Simulation summary

We ran DFT-LDA on Pb2CGe (space group P63mc) and found that its volume is 22.9 Å³ per atom.
When MoCu2 (space group C2/c) is calculated with EAM (force field), the G_VRH is 46.88 GPa, the polycrystalline Young's modulus (Hill) is 124.1 GPa, the Poisson's ratio (Hill) is 0.323, the longitudinal sound speed in the polycrystalline material is 4.483 km s⁻¹, the aggregate shear-wave velocity V_S is 2.292 km s⁻¹ and the Debye temperature from elastic wave velocities is 318.4 K.
We ran r2SCAN meta-GGA on the magnesium zinc indium oxide MgZn2In2O6 (space group R3m) (ε_biax = -1% in the (11-20) plane) and found that its unit-cell parameter c is 41.13 Å, its density is 5.758 g/cc, its mean nearest-neighbour (NN) spacing is 1.990 Å, its minimum first-shell coordination distance d_min of O is 1.916 Å, its maximum distance from O to its first-shell neighbors is 2.216 Å and its strain component in the direction normal to (11-20) is 1.078 %.
When Al2B4N3P3 (space group C222) is calculated with r2SCAN meta-GGA, the formation energy from the elements is -0.46 eV per atom.